DFT results

1. GaBAs2 in #115, ε_biax = +2% in the (001) plane: PBEsol E_strain 7.376 meV atom⁻¹, half-trace of the in-plane stress tensor (compression negative) 3.291 GPa